Simulation summary

Formula	Case	Functional	B-O distance in the transition state (breaking bond) [Å]	Magnitude of the transition state's imaginary frequency (rigid slab) [cm-1]	Net Bader charge on the adsorbate in the transition state [e]	Zero-point correction to the forward barrier [eV]
the reaction BH2OC(CF3)(CHC(CF3)(O))* → hfac* + BH2* on Rh(100)	hfac: hexafluoroacetylacetonate	rev-vdW-DF2	1.98	361	-0.98	-0.05